DFT results

According to HSE06, the H interstitial (H$_\text{i}$) in ZB InP has a distance between H and its nearest neighbor P in the +1 charge state of 1.42 Å and a distance between H and its nearest neighbor In in the -1 charge state of 2.10 Å.